Crystal & Case & Method & Remark & Result \\
\hline
bare RuAl (110) substrate & Cl atom (in Cl3MoO; bonded to Mo) of reacted MoOCl4 (split into Cl3MoO (on Al and Ru) and Cl (on Al and Ru)), surface concentration Γ = 1.00 nm⁻² & RPBE ΔSCF on r2SCAN+rVV10 geometries & its lab check passed, but had no case like this; other products may be lower & core-level Cl 2p3/2 binding energy (from the Fermi level, calibrated to one measured line) 198.03 eV \\
clean Al(111) & Cl atom (in Cl2MoO2; bonded to Mo) of reacted MoO2Cl2 (split into ClMo (on Al), 2 × O (on Al) and Cl (on Al)), surface concentration Γ = 0.91 nm⁻² & PBEsol ΔSCF on r2SCAN+rVV10 geometries & its lab check passed, but had no case like this; other products may be lower & core-level Cl 2p3/2 binding energy (from the Fermi level, calibrated to one measured line) 198.30 eV \\
Ru(0001)-(2×2) with 0.25 ML of O in hcp sites & Cl atom (in Cl2Ge; bonded to Ge) of reacted GeCl4 (split into Cl2Ge (on O and Ru) and 2 × Cl (on Ru)), surface concentration Γ = 0.99 nm⁻² & RPBE ΔSCF on r2SCAN+rVV10 geometries & its lab check passed, but had no case like this; other products may be lower & core-level Cl 2p3/2 binding energy (from the Fermi level, calibrated to one measured line) 198.52 eV \\
clean NiSi(010) (Pnma setting, b the shortest axis) & Cl atom (bonded to Al, and to Si of the surface) of intact adsorbed AlMe2Cl, surface concentration Γ = 0.89 nm⁻² & RPBE ΔSCF on r2SCAN+rVV10 geometries & its lab check passed, but had no case like this; the thin slab distorts; the surface is metastable, as it has a lower form; at best metastable, as a reacted form is lower & core-level Cl 2p3/2 binding energy (from the Fermi level, calibrated to one measured line) 199.38 eV \\
Mo(110) with half a monolayer of O adsorbed at three-fold hollows in a (2×1) pattern & Cl atom (in Cl3Hf; bonded to Hf, and to 2 Mo of the surface) of reacted HfCl4 (split into Cl3Hf (on Mo and O) and Cl (on Mo)), surface concentration Γ = 0.89 nm⁻² & PBEsol ΔSCF on r2SCAN+rVV10 geometries & its lab check passed, but had no case like this; other products may be lower & core-level Cl 2p3/2 binding energy (from the Fermi level, calibrated to one measured line) 199.04 eV \\
amorphous Al$_2$O$_3$ bearing 7.2 OH groups per square nanometer & Cl atom (bonded to Ti; one of 4 alike) of intact adsorbed TiCl4, surface concentration Γ = 0.90 nm⁻² & HSE06 ΔSCF on r2SCAN+rVV10 geometries & its lab check passed, but had no case like this; one small patch, and a learned potential made the glass; the surface is metastable, as it has a lower form & core-level Cl 2p3/2 binding energy (from the vacuum level of the adsorbate-free surface, calibrated to one measured line) 203.65 eV \\
clean W(110) & Cl atom (bonded to 3 W of the surface; one of 2 alike) of reacted MoOCl4 (split into Cl2Mo (on W), O (on W) and 2 × Cl (on W)), surface concentration Γ = 0.88 nm⁻² & r2SCAN ΔSCF on r2SCAN+rVV10 geometries & its lab check passed, but had no case like this; other products may be lower & core-level Cl 2p3/2 binding energy (from the Fermi level, calibrated to one measured line) 199.44 eV \\
bare CoSi2(111), ending in a Si-Co-Si trilayer & Cl atom (in Cl3Ge; bonded to Ge; one of 2 alike) of reacted GeCl4 (split into Cl3Ge (on Co and Si) and Cl (on Co and Si)), coverage 0.91 per nm² & RPBE ΔSCF on r2SCAN+rVV10 geometries & its lab check passed, but had no case like this; other products may be lower & core-level Cl 2p3/2 binding energy (from the Fermi level, calibrated to one measured line) 198.51 eV \\
Cl-covered α-cristobalite SiO$_2$(101) (Cl coverage = 4.9 nm⁻²) & surface Cl atom (bonded to Si; 0.4 Å below the surface's top heavy atom; one of 4 alike) & PBEsol ΔSCF on r2SCAN+rVV10 geometries & its lab check passed, but had no case like this & core-level Cl 2p3/2 binding energy (from the vacuum level, calibrated to one measured line) 205.88 eV \\
bare, unpassivated amorphous InGaZnO$_4$ & Cl atom (bonded to Hf) of intact adsorbed HfCl4, surface concentration Γ = 0.86 nm⁻² & r2SCAN ΔSCF on r2SCAN+rVV10 geometries & its lab check passed, but had no case like this; one small patch, and a learned potential made the glass & core-level Cl 2p3/2 binding energy (from the vacuum level of the adsorbate-free surface, calibrated to one measured line) 204.26 eV \\
bare Rh(111) & Cl atom (in Cl2Si; bonded to Si) of reacted SiH2Cl2 (split into Cl2Si (on Rh) and 2 × H (on Rh)), coverage 1.01 per nm² & RPBE ΔSCF on r2SCAN+rVV10 geometries & its lab check passed, but had no case like this; other products may be lower & core-level Cl 2p3/2 binding energy (from the Fermi level, calibrated to one measured line) 198.97 eV \\
NH$_2$/NH-terminated β-Si$_3$N$_4$(10-10) with 4.5 NH$_2$ nm⁻² and 4.5 NH nm⁻² & Cl atom (in Cl3Hf; bonded to Hf) of the adsorbed product of the step N-H* + HfCl4 → N-HfCl3* + HCl, surface concentration Γ = 0.76 nm⁻² & HSE06 ΔSCF on r2SCAN+rVV10 geometries & its lab check passed, but had no case like this; the product may have lower forms & core-level Cl 2p3/2 binding energy (from the vacuum level of the adsorbate-free surface, calibrated to one measured line) 203.80 eV \\